According to r2SCAN, the (100) surface of Mn5ZnGa2 in I4/mmm (5.6 Å film) (remark: doubtful) has a vacuum work function of 4.1 eV.
According to r2SCAN, neutral copper on the lead site in CuPbAsO<sub>4</sub> in P-1 (28-atom simulation cell) has a total spin magnetic moment of the cell of 1 μB and a max. atomic spin moment m<sub>s</sub> of 0.502 μB.
At the r2SCAN level, a Ta<sub>2</sub>Fe<sub>3</sub>Co(10-10) slab in P6<sub>3</sub>/mmc (8.1-Å-thick slab) shows a theoretical energy gap of 0.0 eV.
At the PBEsol level, a neutral aluminum vacancy (next to 2 As and 2 Sb) in In<sub>3</sub>Al<sub>2</sub>AsSb<sub>4</sub> in Imm2 (30-atom simulation cell) (remark: doubtful) shows a total spin magnetic moment of the cell of 0.279 μB and a max. atomic spin moment m<sub>s</sub> of 0.025 μB.
According to HSE06, a lithium substitutional on copper (8-fold site) in Ca<sub>2</sub>MgCu<sub>3</sub>Sn<sub>4</sub> in C222 (on 1 of 9 sublattice sites) has an electronic density of states near the Fermi level (within about 0.4 eV) of 0.313 states/eV per atom.
At the TASK level, a lead substitutional on indium in NaCl-type InAs (on 1 of 16 sublattice sites) shows an electronic density of states near the Fermi level (within about 0.4 eV) of 0.481 states/eV per atom.
According to LDA, CaCu8As4 in I4/m has an electronic density of states near the Fermi level (within about 0.4 eV) of 0.304 states/eV per atom.
At the CHGNet 0.3.0 (machine-learned potential) level, the (100) surface of TiNi8 in I4/mmm (11.1 Å film) shows a surface energy of 1.8 J m-2.
According to HSE06, a BaCa<sub>2</sub>Br<sub>6</sub>(11-20) slab in P-31m (3.7-Å-thick slab) has a theoretical minimum direct band gap of 5.224 eV.
At the HISS level, a Ba<sub>3</sub>LaAg<sub>4</sub>(110) slab in P4/mmm (11.1-Å-thick slab) (remark: doubtful) shows an electronic density of states near the Fermi level (within about 0.2 eV) of 0.841 states/eV per atom.
At the r2SCAN level, a chromium substitutional on ruthenium in Ba<sub>3</sub>ZrRu<sub>2</sub>O<sub>9</sub> in P6<sub>3</sub>/mmc (on 1 of 4 sublattice sites) (remark: doubtful) shows a ΔE<sub>sub</sub> of -3.9 eV.
At the PBEsol+D3 level, a free-standing 2D crystal of Cu<sub>2</sub>Sb<sub>2</sub>S<sub>5</sub> in C2/m (N = 2 layers) shows a theoretical energy gap of 0.0 eV.
According to HSE06, the (0001) surface of Fe2Ni7 in P-31m (6.0 Å film) has a max. atomic spin moment m<sub>s</sub> of 3.295 μB.
According to PBEsol, a neutral hydrogen interstitial defect in Sc<sub>2</sub>TiMnSi<sub>2</sub> in P-4m2 (24-atom simulation cell) has a largest displacement magnitude among host-lattice atoms of 0.070 angstrom.
At the HSEsol level, Si substituting for As in CsH6AsC2Se2 in C2/c (1 in 4) shows a theoretical widest gap in the density of states around E<sub>F</sub> of 1.829 eV, a theoretical electronic gap between occupied and empty levels of 1.589 eV, a total spin magnetic moment of the cell of 1 μB and a max. atomic spin moment m<sub>s</sub> of 0.301 μB.
At the LDA level, a titanium substitutional on hafnium in ScHfIrCu in F-43m (on 1 of 8 sublattice sites) shows an electronic density of states near the Fermi level (within about 0.4 eV) of 0.687 states/eV per atom.
At the r²SCAN+rVV10 level, a sheet of Cr2Te2BrI in Pmm2 (1 layer) (remark: doubtful: it includes the strain energy of another functional's geometry) shows a ΔE<sub>f</sub> of -0.7 eV per atom.
According to r²SCAN+rVV10, a neutral Zn-on-Ag antisite in AgZn5 in P-62m (36-atom cell, Zn-rich) has a formation energy of 0.1 eV.
According to SOGGA, Bi substituting for Se in AgSe2NbO7 in Cmcm (1 in 8) has a total spin magnetic moment of the cell of 1 μB and a max. atomic spin moment m<sub>s</sub> of 0.235 μB.
At the r2SCAN level, a FePt<sub>5</sub>Zn<sub>4</sub>(110) slab in P4/mmm (4.0-Å-thick slab) shows a net magnetization of 0.4 μ_B/atom.
According to rVV10, a free-standing 2D crystal of ScI<sub>3</sub> in R-3 (1 layer thick) has a ΔE<sub>f</sub> of -1.5 eV per atom.
At the r2SCAN level, a copper substitutional on zinc in ZrZn in Pm-3m (on 1 of 16 sublattice sites) shows a cell length a of 3.320 angstrom, an avg. dopant–NN distance (8 neighbors) of 2.849 angstrom and a per-atom volume change ΔV/V<sub>0</sub> of -0.296 %.
According to WC, a Heusler TiNi<sub>2</sub>Al(110) slab (8.2-Å-thick slab) has a vacuum work function of 4.3 eV.
At the r2SCAN level, a film, in (110) orientation, of Mg<sub>2</sub>ZrTi (approximately 8 Å thick, with Li on the outermost Mg sites) shows a spin polarisation near the Fermi level of 17.26 % and a max. atomic spin moment m<sub>s</sub> of 1.010 μB.
According to r²SCAN+D3(BJ)+SOC, an IrRhZnSi(110) slab in F-43m (4.2-Å-thick slab) (remark: doubtful) has an electronic density of states near the Fermi level (within about 0.2 eV) of 0.589 states/eV per atom.
At the MGGAC level, a La<sub>2</sub>O<sub>3</sub>(0001) slab in R-3c (5.1-Å-thick slab) shows a theoretical minimum direct band gap of 3.161 eV. Experiment gives La2O3 (C-form, Ia-3) an optical gap of 5.6 eV (film, onset of strong absorption, UV absorption edge).
According to HSE06, a neutral native selenium interstitial in SrYAgSe<sub>3</sub> in C2/m (relative to the pure elements, supercell of 36 atoms) has a formation energy of 0.6 eV.
At the PET-OMat-S+D3(BJ) (machine-learned potential) level, SrCaLa<sub>2</sub>Ag<sub>2</sub>Te<sub>6</sub> in Pm shows a cell volume per atom of 31 Å^3/atom.
At the HSE06 level, NaAgC<sub>2</sub> in P4/mmm shows a theoretical minimum direct band gap of 2.840 eV.
At the PET-OMat-S (machine-learned potential) level, In<sub>5</sub>P<sub>4</sub>As in I-4 shows a ΔE<sub>f</sub> of -0.2 eV per atom.
At the r2SCAN level, a film, in (11-20) orientation, of BaAuGe (≈9-Å-thick layer, indices in the ordered crystal's lattice basis) shows a vacuum work function of 3.2 eV.
According to PBEsol, the (001) surface of Ni3Ge in Pmmn (8.6 Å film) has a vacuum work function of 5.0 eV.